First-principles data

crystal, space group, system, theory, outer atoms move out from slab middle (Na) [Å], outer atoms move out from slab middle (Br) [Å]
rock-salt NaBr, Fm-3m, "(110) surface, ending in NaBr over NaBr", r2SCAN+rVV10, -0.17, 0.04